Compound & Space group & System & Functional & Remark & Result & experiment \\
\hline
perovskite EuLiH3 & - & Al atom occupying a Li lattice site (Al_Li), 1/7 substitution & r2SCAN & - & electronic DOS in a window of about ±0.4 eV centered on the Fermi energy 0.132 states/eV per atom; spin polarization ratio near the Fermi energy 87.67 %; net spin magnetisation per cell 50.98 Bohr magnetons; maximum local spin moment 6.921 Bohr magnetons & - \\
AgBa6N & R-3 & neutral C interstitial defect (C_i), calculated in a cell of 32 atoms & HSE06 & - & electronic DOS in a window of about ±0.4 eV centered on the Fermi energy 0.887 states/eV per atom & - \\
L10 CoNi & P4/mmm & - & r2SCAN & - & electronic DOS in a window of about ±0.4 eV centered on the Fermi energy 0.807 states/eV per atom; spin polarization ratio near the Fermi energy -69.19 %; maximum local spin moment 1.970 Bohr magnetons & CoNi (Fm-3m): ordered moment = 1.8 μB (for Co, neutron diffraction) \\
Ni2ZrSi2 & I4/mmm & Nb atom occupying a Zr lattice site (Nb_Zr), 1/5 substitution & HSE06 & - & electronic DOS in a window of about ±0.4 eV centered on the Fermi energy 0.398 states/eV per atom & - \\
RhNbSi & Pnma & Au atom occupying a Rh lattice site (Au_Rh), 1/8 substitution & GAM & - & electronic DOS in a window of about ±0.4 eV centered on the Fermi energy 0.461 states/eV per atom & - \\
Mg3Al13 & Amm2 & neutral Al vacancy (site 7 of 7), 32-atom cell & rSCAN & doubtful: the k-mesh, or the interpolation on it, may be too coarse & electronic DOS in a window of about ±0.4 eV centered on the Fermi energy 0.349 states/eV per atom & - \\
Al2Pd5 & P-1 & neutral Al vacancy (V_Al), calculated in a cell of 28 atoms & r2SCAN & - & electronic DOS in a window of about ±0.4 eV centered on the Fermi energy 0.398 states/eV per atom & - \\
NbWCo4 & P-3m1 & Ti substituting for Nb, 1 in 6 & r²SCAN+SOC & - & electronic DOS in a window of about ±0.4 eV centered on the Fermi energy 1.416 states/eV per atom & - \\
MoVTi6C4 & R3m & neutral C vacancy (Vac_C) (next to 6 Ti), calculated in a cell of 24 atoms & HISS & - & electronic DOS in a window of about ±0.4 eV centered on the Fermi energy 0.573 states/eV per atom & - \\
InNiSn & F-43m & neutral Sn-on-In antisite, 24-atom cell & LDA & - & electronic DOS in a window of about ±0.4 eV centered on the Fermi energy 0.362 states/eV per atom & - \\
NiAl2O4 & I41/amd & Pb substituting for Al, 1 in 8 & HSE06 & - & electronic DOS in a window of about ±0.4 eV centered on the Fermi energy 0.058 states/eV per atom; spin polarization ratio near the Fermi energy -47.23 %; net spin magnetisation per cell 8.994 Bohr magnetons; maximum local spin moment 1.731 Bohr magnetons & - \\
Ga2Ti6N & P4/mmm & - & r²SCAN+SOC & - & electronic DOS in a window of about ±0.4 eV centered on the Fermi energy 0.995 states/eV per atom & - \\